Simulation summary

InZrHf<sub>2</sub>N (Cmcm) by DFT-r2SCAN → formation energy -1.0 eV/atom
NiGeF<sub>6</sub> (R-3) by DFT-r2SCAN → formation energy -2.5 eV/atom
TiDyKO<sub>4</sub> (Pbcm) by DFT-r2SCAN → formation energy -3.3 eV/atom
ordered Mg<sub>0.8</sub>Zn<sub>0.2</sub>Se (R3m) by DFT-r2SCAN → formation energy -1.3 eV/atom